According to rev-vdW-DF2//r²SCAN+rVV10, the reaction O-AlMe2* + H2O + H2O → O-AlMe(OH)* + CH4 + H2O (co-reactant's ligand exchange; following O-H* + AlMe3 → O-AlMe2* + CH4; the grafted Al is bonded to one O and one OH of the surface) on α-cristobalite SiO2(101) with 4.9 single silanols per nm² (1.63 nm² cell) (remark: not checked against measurements; other bonds change too) has a coadsorption energy E_co-ads of both molecules before they react, negative if bound of -1.39 eV.